monoclinic WHfSi2O8 (Pm, monoclinic) by PBE => mean distance from the Hf site to its 6 nearest neighbours 2.066 Å
monoclinic W2Hf2S7Se (Pm, monoclinic) by r²SCAN+D3(BJ) => mean distance from the Hf site to its 6 nearest neighbours 2.543 Å
monoclinic Hf3CrN4 (C2/m, monoclinic) by PBEsol => mean distance from the Hf site to its 6 nearest neighbours 2.213 Å
Hf3SiO8 (P2/m) by PBE => mean distance from the Hf site to its 6 nearest neighbours 2.090 Å
monoclinic TaHfC2 (C2/m, monoclinic) by PBE => mean distance from the Hf site to its 6 nearest neighbours 2.302 Å
orthorhombic hafnium germanate (Cmmm, orthorhombic) by PBE (remark: doubtful) => mean distance from the Hf site to its 6 nearest neighbours 2.074 Å
HfPtS2Te2 (Cm) by PBEsol => mean distance from the Hf site to its 6 nearest neighbours 2.700 Å
monoclinic Hf4VCr2N7 (C2/m, monoclinic) by PBEsol => mean distance from the Hf site to its 6 nearest neighbours 2.197 Å
TaHfSe4 (P2/m) by rev-vdW-DF2 => mean distance from the Hf site to its 6 nearest neighbours 2.660 Å
HfMoS3 (P21/m) by PBEsol => mean distance from the Hf site to its 6 nearest neighbours 2.533 Å
monoclinic MgHfTa2O8 (P2, monoclinic) by PBEsol => mean distance from the Hf site to its 6 nearest neighbours 2.080 Å
monoclinic ZrHfO4 (P21/c, monoclinic) by PBEsol => mean distance from the Hf site to its 6 nearest neighbours 2.085 Å
monoclinic HfSnS4 (C2/m, monoclinic) by PBE+D3(BJ) => mean distance from the Hf site to its 6 nearest neighbours 2.558 Å
monoclinic Hf2Pt2S7Se (Cm, monoclinic) by PBE => mean distance from the Hf site to its 6 nearest neighbours 2.580 Å
monoclinic Hf2Ta3C5 (C2/m, monoclinic) by r2SCAN => mean distance from the Hf site to its 6 nearest neighbours 2.274 Å
monoclinic HfVSn2S8 (C2/m, monoclinic) by PBEsol => mean distance from the Hf site to its 6 nearest neighbours 2.533 Å
monoclinic HfNb7N8 (P2/m, monoclinic) by PBEsol => mean distance from the Hf site to its 6 nearest neighbours 2.189 Å
monoclinic Hf4S5Se2Te (Cm, monoclinic) by PBEsol => mean distance from the Hf site to its 6 nearest neighbours 2.603 Å
monoclinic HfNb2MoN4 (P2/m, monoclinic) by PBEsol => mean distance from the Hf site to its 6 nearest neighbours 2.241 Å
ZrHf5C6 (C2/m) by r2SCAN => mean distance from the Hf site to its 6 nearest neighbours 2.322 Å
monoclinic TaHfTe4 (P2/m, monoclinic) by PBE+D3(BJ) => mean distance from the Hf site to its 6 nearest neighbours 2.846 Å